Computed values

According to r2SCAN, the (100) surface of As1 S3 Sc6 (space group P21/m, monoclinic) has a vacuum work function of 3.14 eV. According to r2SCAN, the (3-1-21) surface of Mo3 S4 (space group R-3, rhombohedral) has a vacuum work function of 5.43 eV.